Simulation summary

rhombohedral germanium telluride, Bi_{Ge} center, μ_i = μ_i(pure element) for every species
functional: r²SCAN+rVV10 with HSE06 band edges
remark: not checked against measurements
formation energy with the Fermi level at midgap: 0.17 eV
ground-state defect charge for E_F − E_V = E_g/2: 1 e

rhombohedral BTO, Fᵢ center, μ_i = μ_i(pure element) for every species
functional: r²SCAN with HSE06 band edges
remark: a lower state may be missing; not checked against measurements
formation energy with the Fermi level at midgap: -0.54 eV
ground-state defect charge for E_F − E_V = E_g/2: 1 e